| crystal | symmetry | case | theory | result |
|---|---|---|---|---|
| BaCrF5 | P212121 | - | HSE06, on the structure from r2SCAN, of the electrons alone, at long wavelengths | double refraction 0.028; n 1.558 |
| dihafnium nitride | Pnnm | spin-paired calculation | r²SCAN | calculated energy band gap 0.00 eV |